Crystal; Case; Theory; Remark; Result
Se vacancy with added H near the interface of amorphous Al2O3 on monolayer WSe2; defect depth 1.6 Å from interface 1, host monolayer WSe2; HSE06+D3(BJ); "one site in one model; this method missed its lab check"; isotropic W-183 hyperfine coupling constant of the atom with the largest spin density, charge state -2 -43.1 MHz
W on Ga's site with added H near the interface of amorphous SiO2 on β-Ga2O3(-201); 2.6 Å into the β-Ga2O3 from interface 1; HSE; "one site in one model; its depth differs with its charge; this method missed its lab check"; isotropic W-183 hyperfine coupling constant of the atom with the largest spin density, charge state +1 -121.4 MHz
W on Zn's site with added H near the interface of amorphous HfO2 on amorphous InGaZn4O7; 0.3 Å into the amorphous HfO2 from interface 1; HSE; "one site in one model; this method missed its lab check"; isotropic W-183 hyperfine coupling constant of the atom with the largest spin density, charge state +2 -131.7 MHz